ordered Ta0.5Nb0.5N (space group No. 187)
functional: r2SCAN
ρ: 11.66 g cm⁻³
E_hull (compound itself excluded from the hull): 23 meV per atom
cohesive energy: 7.32 eV/atom
DOS at the Fermi level: 0.11 per eV per atom

ThRhPd2 (space group No. 123)
functional: r²SCAN+rVV10
ΔH_f: -0.9 eV/atom

CuSeO3 (space group Pnma), temperature: 300
functional: HSE06
fraction of the scattering of heat-carrying phonons arising from four-phonon (4ph) processes in an HSE06 Boltzmann transport calculation at 300 K: 33.2 %
κ-weighted median phonon MFP (HSE06, BTE, 300 K): 24.4 nm

Sr2CeO4 (space group No. 55)
functional: r2SCAN
bulk modulus B_0: 104 GPa